DFT results

Formula; Space group; System; experiment; Theory; Remark; Calculated band-gap energy [eV]
TaNbO₅; Pmm2, no. 25; (100) in-plane biaxial strain of +2%, no out-of-plane cell relaxation; -; HSE06@PBE; -; 4.06
Cd₂Zn₂S₃Se; P3m1, no. 156; (0001) in-plane biaxial strain of +3%, no out-of-plane cell relaxation; -; PBEsol; -; 0.70
Ti₂VPtAl₄; Pmmm, no. 47; under an applied pressure of 4 GPa; -; PBEsol; -; 0.00
In4Ga2P3Sb3; Cm; +1.6% biaxial strain in the (001) plane, other dimensions held; -; PBEsol0; doubtful: the step to a band edge, which was taken from another method's bands, may not hold here; 0.00
Hf₃SiO₈; C2/m, no. 12; -; -; PBE0@PBE; -; 5.38
Na₂SnWO₆; R-3, no. 148; -; -; LAK; -; 3.41
monoclinic HfO₂; P2₁/c, no. 14; -; band gap 5.7 eV (monoclinic); PBE0; -; 6.28
WSiGe; P3₂12, no. 153; -1.5% axial strain in the [0001] direction; -; PBEsol; -; 0.00
Y₄Se₃; R-3m, no. 166; -; -; r2SCAN; -; 0.00
YAlN₂; P-4m2, no. 115; -; -; PBEsol; -; 0.78
rock-salt RbBr; -; -1% axial strain in the [001] direction; unstrained RbBr (rocksalt, Fm-3m): band gap 7.4 eV; PBE+D3(BJ); -; 4.37
ordered Sn₀.₅Ge₀.₅Te; Cm, no. 8; -; -; LDA; -; 0.38
cubic RuO₄; -; under an applied pressure of 0.5 GPa; -; HSE06@PBE; -; 3.67
Cu₂ZnSnS₃Se; C2, no. 5; -; -; PBE0; -; 1.94
CuPt-ordered GaP₀.₅As₀.₅; -; -; GaP0.5As0.5 (alloy, F-43m): band gap 2.05 eV; GW (G0W0 from PBEsol); -; 1.79
InVC2; R3m; -; -; PBEsol; -; 0.61
In₂AlP₂Sb; I-4m2, no. 119; (001) in-plane biaxial strain of +1.5%, no out-of-plane cell relaxation; -; r2SCAN; -; 0.69
hexagonal BN; -; +2% axial strain in the [0001] direction; unstrained BN (hexagonal, P63/mmc): band gap 6.4 eV (approximate); GW (G0W0 from PBE); -; 5.25
LaLuF₆; P2/m, no. 10; +0.8% axial strain in the [010] direction; -; PBEsol; -; 6.37
ZrSiO₄; P2₁/c, no. 14; -; ZrSiO4 (body-centred tetragonal, I41/amd): band gap 6.5 eV (approximate); PBE; -; 2.61
LaAgTa₂O₇; I-4m2, no. 119; -1% axial strain in the [110] direction; -; HSEsol; -; 2.66
ZrSi₂Ge₃; P3m1, no. 156; -; -; HSE06; -; 0.63
ordered Ga₀.₅Al₀.₅N; Pm, no. 6; under biaxial strain of +2.4% in the (010) plane; -; HSE06@PBE; -; 3.80
TaPbPCl; -; sheet; -; PBE; -; 0.00